Calculated properties

formula & symmetry & case & method & result \\
\hline
cubic tantalum carbide & - & Cu_{Ta} center, site fraction 1/16 & r2SCAN & unit cell dimension a 4.461 angstrom; mean distance between the dopant and its 6 nearest neighbours 2.290 angstrom; relative change in volume per atom -0.042 % \\
LiGaPb2O6 & #162 & - & r2SCAN & unit cell dimension a 5.387 angstrom; unit-cell edge length c 4.701 angstrom; mass per unit volume 8.251 g/cm³; mean NN distance 2.054 angstrom; smallest interatomic separation 2.014 angstrom \\
MgLaSn & #194 & Bi_{Sn} center, site fraction 1/12 & r2SCAN & unit cell dimension a 4.828 angstrom; unit-cell edge length c 17.10 angstrom; mean distance between the dopant and its 3 nearest neighbours 2.903 angstrom; relative change in volume per atom 0.322 % \\
Sr2PtNSb & P4/mmm & - & r2SCAN & unit cell dimension a 5.716 angstrom; unit-cell edge length c 3.767 angstrom \\
Mg3Y4Bi & #166 & - & r2SCAN & unit cell dimension a 5.381 angstrom; unit-cell edge length c 26.36 angstrom; mass per unit volume 4.805 g/cm³; mean NN distance 3.218 angstrom; smallest interatomic separation 3.149 angstrom \\
CaPt2In & #194 & - & r2SCAN & unit cell dimension a 4.566 angstrom; unit-cell edge length c 9.003 angstrom \\
AuAgF6 & #149 & Pd_{Ag} center, site fraction 1/6 & r2SCAN & unit cell dimension a 5.107 angstrom; unit-cell edge length c 5.166 angstrom; mean distance between the dopant and its 6 nearest neighbours 1.940 angstrom; relative change in volume per atom -1.568 % \\
MgGaAs & C2 & - & HSE06 & unit cell dimension a 7.855 angstrom; b-axis length 4.560 angstrom; unit-cell edge length c 7.977 angstrom; mass per unit volume 4.141 g/cm³; mean NN distance 2.565 angstrom; β (conventional cell) 108.5 degrees \\
MgB7 (magnesium heptaboride) & #74 & Sc_{Mg} center (12-fold site), site fraction 1/4 & r2SCAN & unit cell dimension a 5.974 angstrom; b-axis length 10.59 angstrom; unit-cell edge length c 8.087 angstrom; mean distance between the dopant and its 12 nearest neighbours 2.378 angstrom; relative change in volume per atom 1.631 % \\
Cu2CrSnS4 & #111 & - & r2SCAN & unit cell dimension a 5.563 angstrom; unit-cell edge length c 5.211 angstrom; mass per unit volume 4.387 g/cm³; mean NN distance 2.335 angstrom; mean nearest-neighbour (NN) distance of chromium for a coordination number of 4 2.384 angstrom \\
beta-bismuth tetratitanate & - & Zr_{Ti} center (site 2 of 2), site fraction 1/8 & PBEsol & unit cell dimension a 14.87 angstrom; b-axis length 3.784 angstrom; unit-cell edge length c 10.23 angstrom; mean distance between the dopant and its 6 nearest neighbours 2.073 angstrom; relative change in volume per atom 2.752 % \\
NbRuCo4 & #216 & Zr_{Nb} center, site fraction 1/4 & PBEsol & unit cell dimension a 6.616 angstrom; mean distance between the dopant and its 16 nearest neighbours 2.805 angstrom; relative change in volume per atom 1.121 % \\